According to PBEsol + transition-state theory with r2SCAN vibrations, an adatom of ruthenium on the (210)-oriented surface of CsCl-type RuSi terminated by silicon atoms (most stable termination, unreconstructed) (remark: the same calculation in r2SCAN missed its lab check on pure metals' adatoms; uses lower magnetic states in which it wasn't relaxed; this ideal face wouldn't be stable in equilibrium) has a log10 of the defect's own diffusion coefficient in cm²/s at 300 °C (along [001]) of -14.3, a log10 of the surface mass-transport diffusivity δD in cm³/s at 100 °C (along [001], stoichiometric crystal) of -41.7, a log10 of the surface mass-transport diffusivity δD in cm³/s at 300 °C (along [001], stoichiometric crystal) of -30.4 and a log10 of the surface mass-transport diffusivity δD in cm³/s at 400 °C (along [001], stoichiometric crystal) of -27.3.
At the r2SCAN + transition-state theory with r2SCAN vibrations level, the Al adatom on Al-terminated I4/mmm Al4Ca(112) (ideal cut, lowest-energy termination) (remark: this method missed its lab check on pure metals' adatoms) shows a log10 of the defect's own diffusion coefficient in cm²/s at 300 °C (across [-110]) of -9.4, a log10 of the surface mass-transport diffusivity δD in cm³/s at 100 °C (across [-110], stoichiometric crystal) of -29.4, a log10 of the surface mass-transport diffusivity δD in cm³/s at 300 °C (across [-110], stoichiometric crystal) of -22.4 and a log10 of the surface mass-transport diffusivity δD in cm³/s at 400 °C (across [-110], stoichiometric crystal) of -20.4.
According to r2SCAN + transition-state theory with r2SCAN vibrations, the Al adatom on Al/Sc-terminated L12 Al3Sc(211) (ideal cut, lowest-energy termination) (remark: this method missed its lab check on pure metals' adatoms; uses lower magnetic states in which it wasn't relaxed) has a log10 of the defect's own diffusion coefficient in cm²/s at 300 °C (along [01-1]) of -7.5, a log10 of the surface mass-transport diffusivity δD in cm³/s at 100 °C (along [01-1], stoichiometric crystal) of -22.1, a log10 of the surface mass-transport diffusivity δD in cm³/s at 300 °C (along [01-1], stoichiometric crystal) of -17.5 and a log10 of the surface mass-transport diffusivity δD in cm³/s at 400 °C (along [01-1], stoichiometric crystal) of -16.2.
According to r2SCAN + transition-state theory with r2SCAN vibrations, an extra Si atom adsorbed on the terminating Si layer of CrB-type ZrSi(010) (most stable termination, unreconstructed) (remark: this method missed its lab check on pure metals' adatoms) has a log10 of the defect's own diffusion coefficient in cm²/s at 300 °C (along [001]) of -10.8, a log10 of the surface mass-transport diffusivity δD in cm³/s at 100 °C (along [001], stoichiometric crystal) of -30.8, a log10 of the surface mass-transport diffusivity δD in cm³/s at 300 °C (along [001], stoichiometric crystal) of -23.4 and a log10 of the surface mass-transport diffusivity δD in cm³/s at 400 °C (along [001], stoichiometric crystal) of -21.4.
According to RPBE + transition-state theory with r2SCAN vibrations, a Tiᵢ center in orthorhombic TiAl₂ (Cmmm, orthorhombic) (axes labelled so that a is shorter than b) (remark: the same calculation in r2SCAN missed its lab check on diffusion in compounds; a lower path may exist) has a log10 of the defect's own diffusion coefficient in cm²/s at 300 °C (along b) of -18.9.
According to r2SCAN + transition-state theory with r2SCAN vibrations, the homoepitaxial Ir adatom on fcc Ir(311) (non-reconstructed surface) (remark: this method missed its lab check; uses lower magnetic states in which it wasn't relaxed) has a log10 of the defect's own diffusion coefficient in cm²/s at 300 °C (along [0-11]) of -11.4, a log10 of the surface mass-transport diffusivity δD in cm³/s at 100 °C (along [0-11]) of -31.1, a log10 of the surface mass-transport diffusivity δD in cm³/s at 300 °C (along [0-11]) of -23.9 and a log10 of the surface mass-transport diffusivity δD in cm³/s at 400 °C (along [0-11]) of -21.9.
According to PBEsol + transition-state theory with r2SCAN vibrations, an Irᵢ center in orthorhombic iridium monosilicide (Pnma, orthorhombic) (remark: the same calculation in r2SCAN missed its lab check on diffusion in compounds; the perfect crystal would probably distort at 0 K; a lower path may exist; the crystal distorts easily, so it may depend on the cell) has a log10 of the defect's own diffusion coefficient in cm²/s at 300 °C (along c) of -20.1.
According to r2SCAN + transition-state theory with r2SCAN vibrations, a Va_{Si} center in tetragonal ditantalum silicide (I4/mcm, tetragonal) (remark: this method missed its lab check on diffusion in compounds) has a log10 of the defect's own diffusion coefficient in cm²/s at 300 °C (along c) of -14.8.